Calculations on rutile O2W (100) (10.0 Å film) with PBE yield a D(E) averaged from about 0.2 eV below to about 0.2 eV above EF of 0.350 states/eV per atom.